DFT results

Q: What does DFT-r2SCAN give for the bcc Mo Σ13(431)[-111] symmetric tilt GB with C solute (interstitial solute, 3.95×10¹⁴ atoms/cm²) (remark: the solute changed the boundary's structure)?
A: The smallest distance between an carbon atom and any molybdenum atom is 2.17 Å, the minimum C-C distance is 2.73 Å, the Bader partial charge on the C solute is -1.38 e and the increase in normal expansion over the pure, solute-free grain boundary is 0.05 Å.

Q: What does DFT-r2SCAN give for substitutional N on the O site in amorphous Ga-Zn-O (Ga:Zn = 2:1) (charge -1, as a nitride ion, with N bonded to Ga at 1.83 Å, Ga at 1.91 Å, Zn at 1.94 Å, Zn at 2.20 Å) (remark: a learned potential made the glass)?
A: The highest harmonic wavenumber of the defect with the host atoms frozen is 801 cm^-1 and the q_Bader of that N is -1.58 e.